Bi2 Li2 Ra1 in #129 by r2SCAN+rVV10 → ΔH_f -0.8 eV/atom
As1 Bi2 Cd4 Rb1 in #166 by r2SCAN+rVV10 → density ρ 6.90 g/cm3, decomposition energy (negative if stable) 59 meV per atom, cohesive energy per atom 1.96 eV/atom, Fermi-level density of states 0.22 per eV per atom